DFT results

Ca4 O3 S1 (Pm-3m) by LDA => me* 0.45 m0
cubic aluminum phosphide, [001] axis strained uniaxially by +1.6% by LDA => me* 0.32 m0